Simulation summary

[r2SCAN] Al (Fm-3m), Ti-B pair (Ti on Al's site and interstitial B), 108-site supercell: Ti–B distance in the lowest-energy configuration found = 2.18 angstrom